## bare rutile TiO2(110), ordered monolayer of the alcohol C8H18O (R-OH → RO* + H*, R = octyl, H* on a surface anion), areal density 2.61 nm⁻², 1-molecule supercell
rev-vdW-DF2 results
remark: this kind of calculation missed its lab check; sensitive to the slab's thickness; such changes were mostly too negative
work function change upon coating (vacuum level shift, no band bending): -1.35 eV

## bare rutile GeO2(110), ordered monolayer of the phosphonic acid C8H19O3P (R-PO(OH)2 → RPO3H* + H*, R = octyl, H* on a surface anion), areal density 2.8 nm⁻², 1-molecule supercell
r²SCAN+rVV10 on rev-vdW-DF2 geometries results
remark: this kind of calculation missed its lab check; sensitive to the slab's thickness; such changes were mostly too negative
work function change upon coating (vacuum level shift, no band bending): -2.43 eV

## bare Ta(110), ordered monolayer of the phosphonic acid C2H7O3P (R-PO(OH)2 → RPO3H* + ½ H2, R = ethyl), 5.21 molecules per nm², 2 per cell
BEEF-vdW on rev-vdW-DF2 geometries results
remark: this kind of calculation missed its lab check; such changes were mostly too negative
coating-induced work function change: -2.75 eV

## pristine ZrN(100), ordered monolayer of the amine C8H19N (R-NH2 → RNH2*, R = octyl), areal density 3.82 nm⁻², 2-molecule supercell
optB88-vdW on rev-vdW-DF2 geometries results
remark: this kind of calculation missed its lab check; such changes were mostly too negative; noisy by about 0.05 eV; its size may be too small, as electrons can leak through the layer
coating-induced work function change: -1.10 eV

## bare tetragonal SrTiO3(001), TiO2-ended, ordered monolayer of the carboxylic acid C9H18O2 (R-COOH → RCOO* + H*, R = octyl, H* on a surface anion), areal density 4.95 nm⁻², 3-molecule supercell
optB88-vdW on rev-vdW-DF2 geometries results
remark: this kind of calculation missed its lab check; such changes were mostly too negative
work function change upon coating (vacuum level shift, no band bending): -0.74 eV

## pristine (111) facet of Al, ordered monolayer of the phosphonic acid C11H25O3P (R-PO(OH)2 → RPO3H* + ½ H2, R = undecyl), areal density 4.15 nm⁻², 2-molecule supercell
rev-vdW-DF2 results
remark: this kind of calculation missed its lab check; such changes were mostly too negative; a thicker slab binds a little more weakly
coating-induced work function change: -1.73 eV

## bare rutile SnO2(110), ordered monolayer of the carboxylic acid C12H24O3 (R-COOH → RCOO* + H*, R = 11-hydroxyundecyl, H* on a surface anion), 2.33 molecules per nm², 1 per cell
BEEF-vdW on rev-vdW-DF2 geometries results
remark: this kind of calculation missed its lab check; sensitive to the slab's thickness; such changes were mostly too negative
work function change upon coating (vacuum level shift, no band bending): -1.72 eV

## bare hexagonal La2O3(0001), ordered monolayer of the thiol C6H6S (R-SH → RS* + H*, R = phenyl, H* on a surface anion), 2.99 molecules per nm², 2 per cell
BEEF-vdW on rev-vdW-DF2 geometries results
remark: this kind of calculation missed its lab check; such changes were mostly too negative; includes a rearrangement of the surface
work function change upon coating (vacuum level shift, no band bending): 0.33 eV

## Ta-terminated (0001) face of θ-TaN, ordered monolayer of the carboxylic acid C5H10O2 (R-COOH → RCOO* + ½ H2, R = butyl), areal density 3.84 nm⁻², 2-molecule supercell
r²SCAN+rVV10 on rev-vdW-DF2 geometries results
remark: this kind of calculation missed its lab check; such changes were mostly too negative; a carboxylate has bent over, and binds through its carbon too
coating-induced work function change: -2.46 eV

## wurtzite ZnO, clean (10-10) surface, ordered monolayer of the phosphonic acid C6H2F5O3P (R-PO(OH)2 → RPO3H* + H*, R = pentafluorophenyl, H* on a surface anion), areal density 2.39 nm⁻², 2-molecule supercell
rev-vdW-DF2 results
remark: this kind of calculation missed its lab check; such changes were mostly too negative; protons moved, so the layer isn't quite the equation's product
work function change upon coating (vacuum level shift, no band bending): 0.93 eV

## pristine (110) facet of Cu, ordered monolayer of the carboxylic acid C11H5F17O2 (R-COOH → RCOO* + ½ H2, R = 1H,1H,2H,2H-perfluorodecyl), areal density 3.72 nm⁻², 2-molecule supercell
optB88-vdW on rev-vdW-DF2 geometries results
remark: this kind of calculation missed its lab check; such changes were mostly too negative; noisy by about 0.05 eV; a thicker slab binds a little more weakly
coating-induced work function change: 1.42 eV

## uncoated beta-Ga2O3(010), ordered monolayer of the alcohol C4H10O (R-OH → RO* + H*, R = butyl, H* on a surface anion), areal density 1.46 nm⁻², 1-molecule supercell
r²SCAN+rVV10 on rev-vdW-DF2 geometries results
remark: this kind of calculation missed its lab check; such changes were mostly too negative; includes a rearrangement of the surface
work function change upon coating (vacuum level shift, no band bending): -0.13 eV

## pristine NiAl(110), ordered monolayer of the alcohol C12H26O (R-OH → RO* + ½ H2, R = dodecyl), areal density 4.33 nm⁻², 1-molecule supercell
rev-vdW-DF2 results
remark: this kind of calculation missed its lab check; such changes were mostly too negative
coating-induced work function change: -1.90 eV

## pristine RuAl(110), ordered monolayer of the phosphonic acid C4H11O3P (R-PO(OH)2 → RPO3* + H2, R = butyl), areal density 3.99 nm⁻², 1-molecule supercell
r²SCAN+rVV10 on rev-vdW-DF2 geometries results
remark: this kind of calculation missed its lab check; r2SCAN+rVV10's magnetism here may be an artefact; such changes were mostly too negative
coating-induced work function change: -1.33 eV

## hydroxylated monoclinic ZrO2(-111) at a bridging-OH density of 4.5 nm⁻², ordered monolayer of the silanetriol C4H12O3Si (O-H* + R-Si(OH)3 → O-Si(OH)2R* + H2O, R = butyl), areal density 4.51 nm⁻², 2-molecule supercell
r²SCAN+rVV10 on rev-vdW-DF2 geometries results
remark: this kind of calculation missed its lab check; such changes were mostly too negative; the silanes aren't cross-linked; includes a rearrangement of the surface
work function change upon coating (vacuum level shift, no band bending): 0.02 eV

## clean α-Al2O3(1-102) surface, ordered monolayer of the alcohol C8H18O (R-OH → RO* + H*, R = octyl, H* on a surface anion), areal density 2.74 nm⁻², 2-molecule supercell
rev-vdW-DF2 results
remark: this kind of calculation missed its lab check; such changes were mostly too negative
work function change upon coating (vacuum level shift, no band bending): -0.54 eV

## pristine (111) facet of Ni, ordered monolayer of the carboxylic acid C5H10O2 (R-COOH → RCOO* + ½ H2, R = butyl), areal density 5.5 nm⁻², 2-molecule supercell
r²SCAN+rVV10 on rev-vdW-DF2 geometries results
remark: this kind of calculation missed its lab check; such changes were mostly too negative
coating-induced work function change: -1.39 eV

## pristine (0001) facet of Ti, ordered monolayer of the phosphonic acid C12H27O3P (R-PO(OH)2 → RPO3H* + ½ H2, R = dodecyl), areal density 3.85 nm⁻², 2-molecule supercell
rev-vdW-DF2 results
remark: this kind of calculation missed its lab check; r2SCAN+rVV10's magnetism here may be an artefact; such changes were mostly too negative; a packing that reacted further is lower, so the layer may not last; without spin, though the layer may be magnetic
coating-induced work function change: -2.06 eV

## pristine (111) facet of Ir, ordered monolayer of the amine C18H39N (R-NH2 → RNH2*, R = octadecyl), areal density 4.49 nm⁻², 2-molecule supercell
optB88-vdW on rev-vdW-DF2 geometries results
remark: this kind of calculation missed its lab check; such changes were mostly too negative; noisy by about 0.05 eV
coating-induced work function change: -3.43 eV

## pristine (110) facet of W, ordered monolayer of the alcohol C10H5F17O (R-OH → RO* + ½ H2, R = 1H,1H,2H,2H-perfluorodecyl), areal density 2.83 nm⁻², 1-molecule supercell
BEEF-vdW on rev-vdW-DF2 geometries results
remark: this kind of calculation missed its lab check; such changes were mostly too negative
coating-induced work function change: -0.70 eV

## bare Ru(10-10), ordered monolayer of the carboxylic acid C5H10O2 (R-COOH → RCOO* + ½ H2, R = butyl), 4.36 molecules per nm², 1 per cell
BEEF-vdW on rev-vdW-DF2 geometries results
remark: this kind of calculation missed its lab check; such changes were mostly too negative
coating-induced work function change: -1.26 eV

## pristine (111) facet of Ag, ordered monolayer of C6H6O (R-OH → RO* + ½ H2, R = phenyl), areal density 4.63 nm⁻², 2-molecule supercell
BEEF-vdW on rev-vdW-DF2 geometries results
remark: this kind of calculation missed its lab check; such changes were mostly too negative
coating-induced work function change: 0.08 eV

## bare GaN(10-10), ordered monolayer of the amine C12H27N (R-NH2 → RNH2*, R = dodecyl), 4.06 molecules per nm², 2 per cell
rev-vdW-DF2 results
remark: this kind of calculation missed its lab check; such changes were mostly too negative; protons moved, so the layer isn't quite the equation's product
work function change upon coating (vacuum level shift, no band bending): -1.83 eV

## bare Au(111), ordered monolayer of the amine C4H11N (R-NH2 → RNH2*, R = butyl), 5.49 molecules per nm², 2 per cell
BEEF-vdW on rev-vdW-DF2 geometries results
remark: this kind of calculation missed its lab check; such changes were mostly too negative; without the herringbone reconstruction; not every molecule is bonded to the surface
coating-induced work function change: -2.10 eV

## bare Pt(111), ordered monolayer of the thiol C12H23F3S (R-SH → RS* + ½ H2, R = 12,12,12-trifluorododecyl), 5 molecules per nm², 1 per cell
rev-vdW-DF2 results
remark: this kind of calculation missed its lab check; such changes were mostly too negative
coating-induced work function change: -0.59 eV

## bare TiN(100), ordered monolayer of the carboxylic acid C7HF5O2 (R-COOH → RCOO* + ½ H2, R = pentafluorophenyl), 3.2 molecules per nm², 2 per cell
rev-vdW-DF2 results
remark: this kind of calculation missed its lab check; such changes were mostly too negative
coating-induced work function change: 1.28 eV

## pristine (0001) facet of Re, ordered monolayer of the phosphonic acid C12H27O3P (R-PO(OH)2 → RPO3H* + ½ H2, R = dodecyl), areal density 3.81 nm⁻², 1-molecule supercell
rev-vdW-DF2 results
remark: this kind of calculation missed its lab check; such changes were mostly too negative
coating-induced work function change: -2.40 eV

## bare tetragonal W2N(001), of the β-Mo2N type, ordered monolayer of the amine C8H19N (R-NH2 → RNH2*, R = octyl), areal density 5.46 nm⁻², 1-molecule supercell
optB88-vdW on rev-vdW-DF2 geometries results
remark: this kind of calculation missed its lab check; such changes were mostly too negative; noisy by about 0.05 eV; its size may be too small, as electrons can leak through the layer
coating-induced work function change: -2.53 eV

## H-terminated diamond(111), with one H on each top C atom, ordered monolayer of the alkene C14H28 (C-H* + R-CH=CH2 → C-CH2CH2R*, R = dodecyl), areal density 5.21 nm⁻², 2-molecule supercell
rev-vdW-DF2 results
remark: this kind of calculation missed its lab check; such changes were mostly too negative
work function change upon coating (vacuum level shift, no band bending): -0.46 eV

## pristine (111) facet of Rh, ordered monolayer of the phosphonic acid C4H11O3P (R-PO(OH)2 → RPO3* + H2, R = butyl), areal density 4.02 nm⁻², 1-molecule supercell
BEEF-vdW on rev-vdW-DF2 geometries results
remark: this kind of calculation missed its lab check; such changes were mostly too negative
coating-induced work function change: -0.81 eV

## pristine TiC(100), ordered monolayer of the amine C8H19N (R-NH2 → RNH2*, R = octyl), areal density 5.36 nm⁻², 1-molecule supercell
BEEF-vdW on rev-vdW-DF2 geometries results
remark: this kind of calculation missed its lab check; such changes were mostly too negative
coating-induced work function change: -2.54 eV